We ran r2SCAN molecular dynamics on one impact of a neutral 25 eV He atom on bare W(100) surface (incident along the normal, on a line that passes 1.16 Å from W at the top and 1.63 Å from W at the top, slab at 0 K, depths below the host's highest atom, negative above it) (remark: one trajectory, not a mean) and found that its kinetic energy of the target slab 12.8 fs into the simulation is 0.35 eV, its kinetic energy of the target slab 15.3 fs into the simulation is 0.58 eV, its kinetic energy of the target slab 36 fs into the simulation is 2.17 eV, its kinetic energy of the target slab 60.4 fs into the simulation is 3.81 eV, its kinetic energy of the target slab 124.9 fs into the simulation is 6.21 eV and its kinetic energy of the target slab 247.8 fs into the simulation is 6.13 eV.
When one impact of a neutral 75 eV Ar atom on F/Si(100)-(2×1) (two F per dimer, one on each atom) (incident along the normal, on a line that passes 1.31 Å from Si 2.5 Å below the top and 0.63 Å from Si 3.9 Å below the top, slab at 0 K, depths below the host's highest atom, negative above it) is calculated with r2SCAN molecular dynamics (remark: one trajectory, not a mean), the kinetic energy of the target slab 550.6 fs into the simulation is 2.74 eV.
We ran r2SCAN molecular dynamics on one impact of a neutral 35 eV Ar atom on molybdenum (110) with 0.5 monolayer of adsorbed oxygen in threefold hollow sites, forming a (2×1) superstructure (incident along the normal, on a line that passes 0.97 Å from Mo 0.1 Å below the top and 1.70 Å from Mo at the top, slab at 0 K, depths below the host's highest atom, negative above it) (remark: one trajectory, not a mean) and found that its kinetic energy of the target slab 1 fs into the simulation is 0.00 eV, its kinetic energy of the target slab 6 fs into the simulation is 0.00 eV, its kinetic energy of the target slab 11 fs into the simulation is 0.00 eV, its kinetic energy of the target slab 16 fs into the simulation is 0.01 eV, its kinetic energy of the target slab 21.1 fs into the simulation is 0.19 eV and its kinetic energy of the target slab 25.4 fs into the simulation is 2.63 eV.
We ran r2SCAN molecular dynamics on one impact of a neutral 25 eV Ne atom on amorphous SiO₂ with a free OH surface concentration of 1.4 × 10¹⁴ cm⁻² (incident along the normal, on a line that passes 0.34 Å from O 0.6 Å below the top and 1.46 Å from Si 1.2 Å below the top, slab at 0 K, depths below the host's highest atom, negative above it) (remark: the total energy wasn't well conserved; one trajectory, not a mean; a learned potential made the glass) and found that its kinetic energy of the target slab 365.4 fs into the simulation is 7.16 eV.
When one impact of a neutral 75 eV Ar atom on fluorinated (1̄11) surface of monoclinic HfO₂ with 18.3 fluorine atoms per square nanometer (incident along the normal, aimed at a point 0.1 Å from the highest Hf atom, on a line that passes 0.54 Å from F 1.8 Å above the top and 0.10 Å from Hf at the top, slab at 0 K, depths below the host's highest atom, negative above it) is calculated with r2SCAN molecular dynamics (remark: one trajectory, not a mean), the kinetic energy of the target slab 0.7 fs into the simulation is 0.00 eV, the kinetic energy of the target slab 4.1 fs into the simulation is 0.00 eV, the kinetic energy of the target slab 7.5 fs into the simulation is 0.03 eV, the kinetic energy of the target slab 11.1 fs into the simulation is 1.52 eV, the kinetic energy of the target slab 13.5 fs into the simulation is 7.60 eV and the kinetic energy of the target slab 15.3 fs into the simulation is 16.11 eV.
When one impact of a neutral 50 eV Ar atom on reconstructed β-Si₃N₄(0001) without any termination (incident along the normal, on a line that passes 1.78 Å from N 0.8 Å below the top and 0.46 Å from Si 1.9 Å below the top, slab at 0 K, depths below the host's highest atom, negative above it) is calculated with r2SCAN molecular dynamics (remark: one trajectory, not a mean), the kinetic energy of the target slab 0.8 fs into the simulation is 0.00 eV, the kinetic energy of the target slab 5 fs into the simulation is 0.00 eV, the kinetic energy of the target slab 9.2 fs into the simulation is 0.02 eV, the kinetic energy of the target slab 13.5 fs into the simulation is 0.23 eV, the kinetic energy of the target slab 18.1 fs into the simulation is 1.90 eV and the kinetic energy of the target slab 20.3 fs into the simulation is 6.45 eV.